PET-OMat-S (machine-learned potential) predicts that Ba₄SbCl₅ in Immm has a Debye temperature Θ_D from the average sound velocity of 171.8 K. SevenNet-l3i5 (machine-learned potential) predicts that Nb₁₀CoRh in C2/m has a ΔH_f of -0.03 eV per atom. GFN1-xTB (tight binding) predicts that Pb3SnSe3Te in R3m (-3% biaxial strain in the (0001) plane) has an E_strain of 11.51 meV/atom and an avg. in-plane stress (+ = tension) of -2.209 GPa. HSE gives Ba₂Cu₃Ga in Pmm2 a cell volume per atom of 26.5 A^3/atom. r²SCAN predicts that Li₄SrSb₂ in R3̄m has a ρ_calc of 3.660 g/cm^3, a ⟨d_NN⟩ of 2.866 Å, a unit-cell parameter a of 4.712 Å, a unit cell dimension c of 25.41 Å and a ⟨d⟩ from the Sb site to its 7 NNs of 2.865 Å. optB86b-vdW predicts that Ti4N4At3Br in Fmm2 (on the lattice of Hf4N4At3Br) has a calculated E_gap of 0.00 eV. LDA+U gives Cd₃ZnSeTe₃ in Cm a calculated E_g (direct) of 0.337 eV. DD-PBE0 predicts that CaCdSe₂ in R3̄m has a calculated E_gap of 2.37 eV. GGA-PBEsol predicts that K₂Li₂TiS₄ in C222 has a calculated E_g (direct) of 2.196 eV. r²SCAN predicts that CaMgAg2 in C2/m has an electronic density of states near the Fermi level (within about 0.4 eV) of 0.454 states/eV per atom and a largest normal-mode wavenumber at the simulation cell's Brillouin-zone center of 241.0 cm-1. HSE gives AgPtCu in P4/nmm a calculated E_gap of 0.00 eV. LDA predicts that HfMoB₄ in P6/mmm has a ΔH_f of -0.72 eV per atom. optB88-vdW predicts that VFeRhPt in Pmmm (-0.5% uniaxial strain along [001]) (remark: doubtful) has a magnetic moment per atom of 0.43 μ_B/atom. HSE predicts that Cu₅Si in R32 has a cell volume per atom of 11.9 A^3/atom. HSE predicts that Pd₆In₃Tl₂Ga in Cmmm has a lowest ω_opt(Γ) (< 0 if imaginary) of 35.90 cm-1. DSH predicts that Ge2ZrTiO8 in Cmm2 (on the lattice of Hf2ZrTiO8) has a calculated E_g (direct) of 4.168 eV.